{"compound": "amorphous indium-zinc oxide (1:2 In:Zn)", "system": "In atom (bonded to 4 O; 3.66 Å from the defect) at an O vacancy with one H 2.5 Å away (charge -1; as H on metal; the missing O was bonded to 1 In and 3 Zn; the metals nearest to the vacant site are In at 1.6 Å, Zn at 1.8 Å, Zn at 1.8 Å, Zn at 2.1 Å and In at 3.4 Å)", "method": "r²SCAN", "remark": "such values missed their lab check, which had only other elements; a learned potential made the glass; it may ionize in a larger cell; metals trap two of the electrons, and in HSE06 such forms are almost never as stable as charge +1", "nuclear quadrupole interaction constant C_Q(¹¹⁵In) [MHz]": -260, "quadrupolar asymmetry parameter ηQ": 0.24}
{"compound": "amorphous In-Zn oxide (In:Zn = 5:1)", "system": "In atom (bonded to 6 O at 2.08 to 2.32 Å), defect-free, quenched sample 5", "method": "LAK on r2SCAN geometries", "remark": "such values missed their lab check, which had only other elements; a learned potential made the glass", "nuclear quadrupole interaction constant C_Q(¹¹⁵In) [MHz]": 198}